Computed values

Formula; Space group; Theory; Mean atomic volume [Å³/atom]
Sn3Pb3Si4Ge2; Cm; HISS; 28.0